Task: estimate the r2SCAN+rVV10 shifted to the HSE06 gap result for Rb2TlGe2Cl7 (space group C2/m, No. 12).
Answer: refractive index in the long-wavelength limit 2.07, optical dielectric constant 4.29, refractive index at 589 nm 2.31, Δn (long-wavelength limit) 0.089, birefringence at 589 nm 0.292 and direct optical absorption onset E_onset at 1 μm⁻¹ 2.25 eV

Q: What does r²SCAN give for TmCd2SbO6 (space group R3)?
A: The VB1–VB2 splitting is 0.00 eV.